First-principles data

Calculations on a substitutional Pb impurity at the Ga site (site 2 of 2) in hexagonal Ga$_2$S$_3$ (1 in 12) with r²SCAN yield a length of lattice vector a of 6.558 Å, a unit-cell parameter c of 18.35 Å, a mean dopant–neighbour distance over the 4 closest atoms of 2.693 Å and a relative change in mean atomic volume of 4.465 %.

Calculations on a substitutional As impurity at the N site (site 4 of 4) in Ga$_5$Al$_2$N$_7$ (Imm2, orthorhombic) (2.86% As) with r²SCAN yield a length of lattice vector a of 3.176 Å, a b-axis length of 22.26 Å, a unit-cell parameter c of 4.490 Å, a mean dopant–neighbour distance over the 4 closest atoms of 2.256 Å and a relative change in mean atomic volume of 2.172 %.

With GGA-PBEsol, we obtain for Zn substituting for Cu (next to 6 Ag and 6 Cu) in CoAg3Cu4 (R3m) (6.25% Zn) a length of lattice vector a of 2.687 Å, a unit-cell parameter c of 51.66 Å, a mean dopant–neighbour distance over the 12 closest atoms of 2.704 Å and a relative change in mean atomic volume of 0.517 %.

With r²SCAN, we obtain for Ir$_2$AuZn$_3$ (P2/m, monoclinic) a length of lattice vector a of 4.215 Å, a b-axis length of 3.156 Å, a unit-cell parameter c of 6.689 Å, a mass per unit volume of 15.29 g/cm³, a mean nearest-neighbor separation of 2.601 Å and an average nearest-neighbor distance around Au (CN = 14) of 2.823 Å.

With GGA-PBEsol, we obtain for CrN (P6$_3$/mmc, hexagonal) a length of lattice vector a of 2.655 Å, a unit-cell parameter c of 10.24 Å, a mass per unit volume of 7.014 g/cm³, a mean nearest-neighbor separation of 1.992 Å and a minimum distance between any two atoms of 1.988 Å. As measured, CrN (cubic, Fm-3m) has a density of 6.14 g/cm³ (theoretical density).

Calculations on Sc$_4$Sb$_3$Se (Cmmm, orthorhombic) with r²SCAN yield a length of lattice vector a of 8.198 Å, a b-axis length of 11.56 Å and a unit-cell parameter c of 4.086 Å.

Calculations on SrMgCu$_{10}$ (Pmmm, orthorhombic) with r²SCAN yield a length of lattice vector a of 4.023 Å, a b-axis length of 5.007 Å and a unit-cell parameter c of 8.691 Å.

Calculations on a substitutional Ru impurity at the Fe site in FeCo$_5$ (P-62m, hexagonal) (1 in 6) with r²SCAN yield a length of lattice vector a of 4.296 Å, a unit-cell parameter c of 4.096 Å, a mean dopant–neighbour distance over the 12 closest atoms of 2.520 Å and a relative change in mean atomic volume of 1.095 %.

With r²SCAN, we obtain for a substitutional Ag impurity at the Pt site in TiIrPt$_2$ (P4/mmm, tetragonal) (1 in 16) a length of lattice vector a of 3.863 Å, a unit-cell parameter c of 3.964 Å, a mean dopant–neighbour distance over the 12 closest atoms of 2.778 Å and a relative change in mean atomic volume of 0.390 %.

Calculations on a substitutional Zn impurity at the In site in delafossite AgInO$_2$ (1 in 7) with r²SCAN yield a length of lattice vector a of 3.253 Å, a unit-cell parameter c of 18.84 Å, a mean dopant–neighbour distance over the 6 closest atoms of 2.127 Å and a relative change in mean atomic volume of -2.484 %.

Calculations on a substitutional Cd impurity at the Ga site (4-fold site) in Sc$_3$RuCoGa$_4$ (P3, trigonal) (1 in 12) with r²SCAN yield a length of lattice vector a of 7.259 Å, a unit-cell parameter c of 3.259 Å, a mean dopant–neighbour distance over the 4 closest atoms of 2.727 Å and a relative change in mean atomic volume of 1.434 %.

With r²SCAN, we obtain for a substitutional Ca impurity at the Zr site in tetragonal ZrO$_2$ (1 in 16) a length of lattice vector a of 3.632 Å, a unit-cell parameter c of 5.197 Å, a mean dopant–neighbour distance over the 4 closest atoms of 2.286 Å and a relative change in mean atomic volume of 1.101 %.